Formula	Symmetry	Theory	Result
trigonal ScNiPtGa	P-3m1	r2SCAN	interband ε<sub>2</sub> at 3 eV 13; interband ε<sub>2</sub> at 5 eV 7.1
tetragonal La<sub>2</sub>ScAgO	P4/mmm	r2SCAN	interband ε<sub>2</sub> at 3 eV 6.9; interband ε<sub>2</sub> at 5 eV 4.4
cubic TaVW<sub>2</sub>	F-43m	r2SCAN	interband ε<sub>2</sub> at 3 eV 20; interband ε<sub>2</sub> at 5 eV 19
hexagonal Pd<sub>6</sub>Ag<sub>2</sub>Ge	P-62m	r2SCAN	interband ε<sub>2</sub> at 0.5 eV 78; interband ε<sub>2</sub> at 0.75 eV 41; interband ε<sub>2</sub> at 1 eV 35; interband ε<sub>2</sub> at 1.25 eV 36; interband ε<sub>2</sub> at 1.5 eV 24; interband ε<sub>2</sub> at 2 eV 17
orthorhombic Y<sub>4</sub>Ni<sub>3</sub>Ge	Pmm2	r2SCAN	interband ε<sub>2</sub> at 3 eV 10; interband ε<sub>2</sub> at 5 eV 6.2
rhombohedral SnBiAs<sub>2</sub>	R-3m	r2SCAN+rVV10	interband ε<sub>2</sub> at 3 eV 6.6; interband ε<sub>2</sub> at 5 eV 1.4
orthorhombic SrGa	Cmcm	r2SCAN	interband ε<sub>2</sub> at 3 eV 7.1; interband ε<sub>2</sub> at 5 eV 4.4
CaPd6Ag5	Immm	r2SCAN	interband ε<sub>2</sub> at 3 eV 11; interband ε<sub>2</sub> at 5 eV 4.8
cubic BaLaB<sub>12</sub>	Fm-3m	r2SCAN	interband ε<sub>2</sub> at 3 eV 6.5; interband ε<sub>2</sub> at 5 eV 7.1
ZrRuPdIn	F-43m	r2SCAN	interband ε<sub>2</sub> at 0.5 eV 42; interband ε<sub>2</sub> at 0.75 eV 37; interband ε<sub>2</sub> at 1 eV 14; interband ε<sub>2</sub> at 1.25 eV 20; interband ε<sub>2</sub> at 1.5 eV 19; interband ε<sub>2</sub> at 2 eV 15
cubic YNbRu<sub>2</sub>	Fm-3m	r2SCAN	interband ε<sub>2</sub> at 3 eV 20; interband ε<sub>2</sub> at 5 eV 9.6
monoclinic BaIr<sub>2</sub>In<sub>8</sub>	C2/m	r2SCAN	interband ε<sub>2</sub> at 0.5 eV 60; interband ε<sub>2</sub> at 0.75 eV 34; interband ε<sub>2</sub> at 1 eV 28; interband ε<sub>2</sub> at 1.25 eV 30; interband ε<sub>2</sub> at 1.5 eV 30; interband ε<sub>2</sub> at 2 eV 24